Calculated properties

1. MgTaIr2 (space group I4/mmm): DFT-r2SCAN highest vibration at Γ, without the longitudinal shift 340 cm⁻¹, lowest optical vibration 123 cm⁻¹, root-mean-square frequency of the vibrations 195 cm⁻¹